Computed values

HgAg$_4$As$_2$ (R-3m, rhombohedral) by PBEsol => average volume per atom 18 Å^3/atom
RuPt$_2$Ni$_2$Si$_5$ (P4mm, tetragonal) by PBEsol => theoretical energy band gap 0.0 eV
Sr$_3$SnF$_2$ (Cmcm, orthorhombic), at 1 GPa by evGW0@r²SCAN => theoretical energy band gap 1.8 eV
Ge$_2$Ga$_2$S$_5$ (P-3m1, trigonal), (0001) in-plane biaxial strain of -2.4% by LDA => density of states within about 0.2 eV of the Fermi energy 0.165 states/eV per atom, E$_{strain}$ 10.87 meV per atom, half-trace of the in-plane stress tensor (compression negative) -3.828 GPa
CdGa4Sb4Se (R3m), +1.6% biaxial strain in the (0001) plane by r²SCAN => average volume per atom 30 Å^3/atom
PdSBr (C2/m, monoclinic) by GW (G0W0 from HSE06) => theoretical smallest valence-to-conduction band gap at the same k-point 2.477 eV
Ge$_6$Pb$_2$O (P-3m1, trigonal) by r²SCAN => density of states within about 0.2 eV of the Fermi energy 0.353 states/eV per atom
Fe$_2$Sn (P-3m1, trigonal) by revTPSS (remark: doubtful: it includes the strain energy of another functional's geometry) => formation enthalpy 0.1 eV per atom
C9H9ClN2O2 (P-1), +2.4% biaxial strain in the (001) plane, other dimensions held by OFR2 => theoretical smallest valence-to-conduction band gap at the same k-point 2.585 eV
MgAg$_4$P$_2$ (P4$_2$/mnm, tetragonal) by PBEsol => formation enthalpy 0.0 eV per atom
W$_2$FePt$_9$ (P4/mmm, tetragonal) by HSE06 => net magnetization 0.2 μB/atom
SrZrSb (I4/mmm, tetragonal), (001) in-plane biaxial strain of +2.4% by r²SCAN => density of states within about 0.2 eV of the Fermi energy 0.969 states/eV per atom, E$_{strain}$ 9.658 meV per atom, half-trace of the in-plane stress tensor (compression negative) 2.091 GPa
Na2InAlSe4 (I-4) by vdW-DF3-opt2 => formation enthalpy -0.9 eV per atom
AgCuZnSiTe4 (I-4) by r²SCAN => G$_{Hill}$ 21.65 GPa, E$_{VRH}$ 57.03 GPa, C$_{11}$ 70.62 GPa, C$_{12}$ 41.85 GPa, C$_{13}$ 42.87 GPa
Mn3Co5 (Pmm2), +3% biaxial strain in the (001) plane by MEAM (force field) => E$_{strain}$ 15.92 meV per atom, half-trace of the in-plane stress tensor (compression negative) 7.240 GPa
In$_3$PSb$_2$ (P4/mmm, tetragonal) by MACE-MPA-0 (machine-learned potential) => formation enthalpy 0.2 eV per atom